Calculated properties

At the PBEsol level, α-MnTe (P63/mmc) (-3% biaxial strain in the (0001) plane) shows a magnetic moment of 0.0 μB per atom.